Calculated properties

| crystal | case | theory | remark | result |
|---|---|---|---|---|
| gas-phase dissociative electron attachment e⁻ + ZrCl3(acac) → ZrCl2(acac) + Cl⁻ | acac: acetylacetonato | r2SCAN-D4//ωB97X-D3(BJ) | not checked against measurements | thermochemical threshold E_th(0 K) 0.54 eV |
| α-cristobalite SiO2(101) with 4.9 Q³ silanols/nm² | N atom (in C6H19GaN3; bonded to 2 C and Ga) of reacted Ga(NMe2)3 (turned into C6H19GaN3 (with H from the slab, on O)), at a coverage of 0.61/nm² | HSE06 ΔSCF on r2SCAN+rVV10 geometries | not checked against measurements; other products may be lower | core-level N 1s binding-energy shift (relative to N bonded to 2 C and Ga in gaseous Ga(NMe2)3) -0.01 eV |